Relaxed structures from a DFT study of Si2Cl6 adsorbed on bare β-Si3N4(0001)

They can include metastable forms and reference structures, such as a clean host or a free molecule. Learned potentials proposed many of the starting structures, and made any amorphous part.

A slab (Cl6H18N60Si47), relaxed in r2SCAN+rVV10 with the first 60 atoms held:
131
Lattice="13.1581 0 0 -6.5791 11.3953 0 0 0 28" pbc="T T F"
H 10.907 0.976 5
H 6.859 1.361 5
H 1.971 1.461 5
H 4.328 4.775 5
H 0.28 5.159 5
H 8.55 5.26 5
H -2.251 8.573 5
H 6.859 8.957 5
H 1.971 9.058 5
H 4.546 1.866 5.36
H -0.657 2.727 5.36
H 9.268 3.005 5.359
H -2.033 5.664 5.36
H 5.922 6.525 5.36
H 2.689 6.803 5.359
H 4.546 9.463 5.36
H -0.657 10.323 5.36
H -3.89 10.602 5.359
N 8.772 0 6.197
Si 10.487 0.212 6.197
Si 7.731 1.379 6.197
Si 1.52 2.207 6.197
N -0.203 2.392 6.197
N 4.609 2.426 6.197
N 8.752 2.779 6.197
N 2.193 3.798 6.197
Si 3.908 4.011 6.197
Si 1.152 5.177 6.197
Si 8.099 6.006 6.197
N -1.97 6.225 6.197
N 6.376 6.191 6.197
N 2.173 6.577 6.197
N -4.386 7.597 6.197
Si -2.672 7.809 6.197
Si 7.731 8.975 6.197
Si 1.52 9.804 6.197
N -0.203 9.989 6.197
N 4.609 10.023 6.197
N -4.406 10.375 6.197
N 4.386 0 7.649
N 10.985 1.02 7.649
N 1.97 1.372 7.649
N 6.782 1.406 7.649
Si 5.059 1.591 7.649
Si -1.152 2.42 7.649
Si 9.251 3.586 7.649
N -2.193 3.799 7.649
N 4.406 4.818 7.649
N 0.203 5.205 7.649
N 8.549 5.171 7.649
Si -1.52 5.389 7.649
Si 5.427 6.218 7.649
Si 2.672 7.384 7.649
N 4.386 7.597 7.649
N -2.173 8.617 7.649
N 1.97 8.969 7.649
N 6.782 9.003 7.649
Si 5.059 9.188 7.649
Si -1.152 10.017 7.649
Si -3.908 11.183 7.649
Si 10.49 0.183 9.07
Si 7.72 1.389 9.098
Si 1.484 2.22 9.066
N -0.247 2.369 9.118
N 4.646 2.432 9.093
N 8.724 2.814 9.138
N 2.194 3.805 9.104
Si 3.923 3.997 9.095
Si 1.173 5.198 9.062
Si 8.085 6.01 9.082
N -1.945 6.217 9.101
N 2.177 6.61 9.111
N -4.381 7.599 9.099
Si -2.66 7.792 9.058
Si 7.75 8.998 9.07
Si 1.499 9.803 9.066
N -0.218 9.974 9.096
N 4.654 10.006 9.125
N -4.433 10.422 9.113
N 2.186 11.393 9.109
N 6.359 6.143 9.151
N 10.85 1.057 10.538
N 6.769 1.322 10.542
N 1.994 1.451 10.528
N 0.199 5.092 10.495
N 8.654 5.252 10.534
N -2.25 8.699 10.482
N 2.065 9.015 10.518
N 4.37 0.024 10.578
Si 5.021 1.621 10.624
Si -1.186 2.4 10.646
Si 9.229 3.609 10.621
N 4.308 4.845 10.565
Si -1.508 5.401 10.616
Si 2.688 7.378 10.641
N 6.826 8.891 10.552
Si -1.16 10.058 10.597
Si -3.921 11.238 10.63
N 10.934 3.803 10.676
Si 5.446 6.146 10.682
N 4.432 7.557 10.698
Si 5.097 9.165 10.654
Si -2.638 7.68 11.749
Si 1.289 2.352 11.777
Si 1.291 5.263 11.77
Si -5.18 9.123 11.772
Si 1.368 9.907 11.772
Si 3.875 11.356 11.769
Si 3.829 3.886 11.921
Si 8.167 6.104 11.928
Si 7.694 1.312 11.964
N 4.552 2.454 11.979
N -1.801 6.338 11.974
N 2.061 6.646 12.01
N -0.218 9.986 11.992
N 4.696 10.012 12.041
N -0.289 2.305 12.053
N 8.517 2.826 12.057
N 6.501 5.882 12.121
N -4.425 10.5 12.05
N 2.087 3.806 12.207
N -4.322 7.692 12.159
N 2.214 11.357 12.195
Cl 9.339 5.249 13.537
Si 7.993 3.459 13.606
Cl 4.119 5.232 13.627
Cl 6.623 1.393 13.739
Si 6.281 5.139 13.904
Cl 6.751 6.949 14.83
Cl 9.069 2.718 15.197
Cl 5.872 4.126 15.811

A slab (Cl6H18N60Si47), relaxed in r2SCAN+rVV10 with the first 60 atoms held:
131
Lattice="13.1581 0 0 -6.5791 11.3953 0 0 0 28" pbc="T T F"
H 10.907 0.976 5
H 6.859 1.361 5
H 1.971 1.461 5
H 4.328 4.775 5
H 0.28 5.159 5
H 8.55 5.26 5
H -2.251 8.573 5
H 6.859 8.957 5
H 1.971 9.058 5
H 4.546 1.866 5.36
H -0.657 2.727 5.36
H 9.268 3.005 5.359
H -2.033 5.664 5.36
H 5.922 6.525 5.36
H 2.689 6.803 5.359
H 4.546 9.463 5.36
H -0.657 10.323 5.36
H -3.89 10.602 5.359
N 8.772 0 6.197
Si 10.487 0.212 6.197
Si 7.731 1.379 6.197
Si 1.52 2.207 6.197
N -0.203 2.392 6.197
N 4.609 2.426 6.197
N 8.752 2.779 6.197
N 2.193 3.798 6.197
Si 3.908 4.011 6.197
Si 1.152 5.177 6.197
Si 8.099 6.006 6.197
N -1.97 6.225 6.197
N 6.376 6.191 6.197
N 2.173 6.577 6.197
N -4.386 7.597 6.197
Si -2.672 7.809 6.197
Si 7.731 8.975 6.197
Si 1.52 9.804 6.197
N -0.203 9.989 6.197
N 4.609 10.023 6.197
N -4.406 10.375 6.197
N 4.386 0 7.649
N 10.985 1.02 7.649
N 1.97 1.372 7.649
N 6.782 1.406 7.649
Si 5.059 1.591 7.649
Si -1.152 2.42 7.649
Si 9.251 3.586 7.649
N -2.193 3.799 7.649
N 4.406 4.818 7.649
N 0.203 5.205 7.649
N 8.549 5.171 7.649
Si -1.52 5.389 7.649
Si 5.427 6.218 7.649
Si 2.672 7.384 7.649
N 4.386 7.597 7.649
N -2.173 8.617 7.649
N 1.97 8.969 7.649
N 6.782 9.003 7.649
Si 5.059 9.188 7.649
Si -1.152 10.017 7.649
Si -3.908 11.183 7.649
Si 10.498 0.183 9.065
Si 7.756 1.411 9.094
Si 1.472 2.24 9.073
N -0.23 2.377 9.097
N 4.609 2.4 9.092
N 8.731 2.823 9.101
N 2.207 3.81 9.12
Si 3.926 4.007 9.129
Si 1.165 5.207 9.07
Si 8.07 5.994 9.076
N -1.921 6.219 9.104
N 6.344 6.16 9.118
N 2.181 6.61 9.104
N -4.372 7.595 9.129
Si -2.632 7.772 9.109
Si 7.736 8.948 9.066
Si 1.517 9.797 9.122
N -0.231 9.998 9.137
N 4.652 10.002 9.116
N -4.399 10.357 9.053
N 2.188 11.388 9.111
Si -4.018 11.221 10.443
N 10.909 1.044 10.492
N 1.914 1.386 10.531
Si 5.113 1.616 10.528
N 10.965 3.791 10.537
N 0.215 5.109 10.508
N 8.629 5.244 10.523
N 6.799 1.387 10.568
Si -1.181 2.413 10.62
Si 9.263 3.603 10.629
Si -1.513 5.357 10.623
Si 2.682 7.386 10.639
N 4.411 7.588 10.595
N -2.17 8.603 10.602
N 1.933 8.992 10.613
N 6.887 9.061 10.586
Si -1.132 9.963 10.611
N 4.45 4.667 10.667
Si 5.42 6.168 10.677
Si 5.098 9.185 10.657
N -2.231 11.389 10.721
Si 1.363 5.18 11.747
Si 10.469 0.025 11.762
Si 7.984 6.192 11.763
Si -5.095 9.084 11.807
Si 7.895 1.515 11.949
Si 1.273 2.248 11.932
N 4.317 2.114 11.97
N -0.325 2.285 12.04
N 8.745 2.877 12.013
N -1.905 6.15 12.023
N 6.414 6.301 12.015
N 2.249 6.485 11.969
Si -2.554 7.615 11.998
N 4.669 10.04 12.022
N -4.206 10.485 11.985
Si 3.874 3.807 12.101
Si 1.553 9.833 12.079
N -0.186 10.114 12.091
N 8.815 0.042 12.15
N 2.124 3.724 12.18
N -4.321 7.633 12.215
Si 3.796 0.471 12.524
Si -1.007 10.698 13.508
Cl 6.713 1.418 13.737
Cl 2.178 1.243 13.83
Cl 4.576 4.549 13.845
Cl -2.126 8.62 13.848
Cl 1.996 8.882 13.808
Cl -0.575 10.501 15.502
